| Formula | Space group | System | Functional | Result |
|---|---|---|---|---|
| MnCoNiGa | I-4m2 | - | r2SCAN | volume 12 Å³ per atom |
| (221)-oriented W2NiRu surface | Cmcm | treated as non-magnetic | r2SCAN | work function 4.8 eV |
| NaTi5O4 | R3m | - | r2SCAN+rVV10 | volume 11 Å³ per atom |
| CdZn3O4 | P63mc | - | r2SCAN | energy of formation -1.5 eV per atom |